| Formula | Space group | Theory | Result |
|---|---|---|---|
| Hg3CdTe4 | No. 215 | HSE06 | calculated energy band gap 0.27 eV |
| CuGa5O8 | F-43m | r²SCAN+rVV10 | formation energy -1.90 eV per atom |